Simulation summary

According to r2SCAN, Sr3Zn2Ge2 (space group No. 12) has a mean atomic volume of 27.2 Å³/atom.

According to r2SCAN, Sr3Cu4Sn4 (space group No. 71) has an ε_2^inter(3 eV) of 9.5 and an ε_2^inter(5 eV) of 6.1.

At the r2SCAN level, ScIn2Ga (space group No. 123) shows a formation energy per atom of -0.40 eV per atom.

According to r2SCAN shifted to the HSE06 gap, Ca2GaIrO6 (space group No. 14) has a principal refractive index at 589 nm (axis inclined 26° to c) of 0.93, a refractive index at 589 nm in a direction 62° from the a axis of 1.72 and a b-axis refractive index at 589 nm of 2.16.

At the r2SCAN level, La2PdGa (space group No. 38) (remark: metallic, and in good metals electrons carry most of the heat) shows a B/G of 7.46, a speed of longitudinal sound waves of 2.99 km s⁻¹, a shear wave velocity of 1.01 km s⁻¹, a Debye velocity of 1.15 km s⁻¹, a Debye temperature T_D of 114 K and a minimal lattice thermal conductivity (k_min) of 0.31 W m-1 K-1.

According to r2SCAN, V6AlSn (space group No. 200) has a highest spin moment in any atom-centred sphere of 1.32 Bohr magnetons.

According to r2SCAN, RuPtGaAl (space group No. 47) (remark: metallic, and in good metals electrons carry most of the heat) has a B/G of 2.17, a speed of longitudinal sound waves of 5.48 km s⁻¹, a shear wave velocity of 2.93 km s⁻¹, a Debye velocity of 3.27 km s⁻¹, a Debye temperature T_D of 406 K and a minimal lattice thermal conductivity (k_min) of 1.1 W m-1 K-1.

According to r2SCAN, Nb2Ni9Cu (space group No. 123) has a Nb 4d PDOS at E_F (states/eV/Nb atom) of 0.22, a Ni 3d PDOS at E_F (states/eV/Ni atom) of 0.44 and a Cu 3d PDOS at E_F (states/eV/Cu atom) of 0.29.

At the r2SCAN shifted to the HSE06 gap level, barium yttrium oxide (space group No. 62) shows a refractive index along the a axis at 589 nm of 1.96, a b-axis refractive index at 589 nm of 1.99 and a refractive index for 589 nm light polarised parallel to the c-axis of 1.97.

At the r2SCAN shifted to the HSE06 gap level, K3MoH8 (space group No. 121) shows a direct-transition absorption onset at α = 1 × 10⁴ cm⁻¹ of 3.11 eV, a theoretical offset of the absorption onset above the band gap of 0.11 eV, a direct-transition absorption onset at α = 10 × 10⁴ cm⁻¹ of 4.89 eV, a direct optical absorption coefficient α at λ = 589 nm of 0.00 per μm and an ideal PCE at 0.5 μm absorber thickness (direct transitions only) of 0.9 %.

According to r2SCAN, ZrTi2Pd4As4 (space group No. 6) has a Zr 4d PDOS at E_F (states/eV/Zr atom) of 0.23, a Ti 3d PDOS at E_F (states/eV/Ti atom) of 0.39, a Pd 4d PDOS at E_F (states/eV/Pd atom) of 0.077, an As 4s PDOS at E_F (states/eV/As atom) of 0.003 and an As 4p PDOS at E_F (states/eV/As atom) of 0.072.

At the r2SCAN+rVV10 level, Cs2CaInSb2 (space group No. 72) shows a mean atomic volume of 40.2 Å³/atom.

At the r2SCAN level, Ba2CePaN4 (space group No. 10) shows a formation energy per atom of -1.42 eV per atom.

According to r2SCAN+rVV10, Ag2HgGeSe4 (space group No. 121) has a reflectivity for light of wavelength 450 nm of 24 %, a reflectivity for light of wavelength 550 nm of 30 %, a reflectivity for light of wavelength 633 nm of 29 % and a reflectivity for light of wavelength 650 nm of 30 %.

At the r2SCAN level, Y6Zn5Sn (space group Immm) shows an absorptive part ε_2 of the interband dielectric function averaged from 800 to 2500 nm of 19.

According to r2SCAN+rVV10, the 121Sb Mössbauer spectrum of La3CSb (space group Pm-3m) has an isomeric shift of Sb referred to InSb of 1.48 mm/s and a Sb quadrupole interaction eQV_zz of 0.00 mm/s.

According to r2SCAN, Ba3Ru2TaO9 (space group No. 194) has an average ruthenium spin moment with its induced spin polarisation included of 0.50 Bohr magnetons.

According to r2SCAN, SrS2 (space group I4/mcm) has a pressure coefficient of the band gap dE_g/dP of -5.5 meV/GPa, a theoretical V(dE_g/dV) of 0.29 eV, a theoretical volume deformation potential of the minimum direct band gap of 0.81 eV and a bulk modulus (K) of 52.5 GPa.

According to r2SCAN+rVV10, KPbBeBr5 (space group No. 15) has a hull distance of 57 meV per atom, an atomization energy per atom of 3.20 eV per atom, a crystal density of 4.12 g/cm³ and a formation energy per atom including spin-orbit coupling of -1.244 eV per atom.

According to r2SCAN, Y2IrPt3Ge4 (space group P-4m2) has an ε_2^inter(3 eV) of 12 and an ε_2^inter(5 eV) of 8.1.

According to r2SCAN, In3Al13S21 (space group No. 8) has a r2SCAN band gap before spin-orbit correction of 3.30 eV.

According to r2SCAN, Na2LiBiMg2O6 (space group No. 12) has an electric field gradient V_zz at Na of -0.47 ×10²¹ V/m², a η of the EFG at Na of 0.23, an unsigned quadrupole coupling constant (QCC) of Na of 1.19 MHz, a highest nuclear quadrupole resonance frequency of sodium of 0.599 MHz, an electric field gradient V_zz at Li of 0.062 ×10²¹ V/m² and a η of the EFG at Li of 0.74.

At the r2SCAN level, Sr4GaBi (space group No. 15) shows a density of states at the Fermi level of 0.20 per eV per atom.

At the r2SCAN+U level, Li4CrO(PO4)2 (space group No. 2) shows a formation energy per atom of -2.49 eV per atom.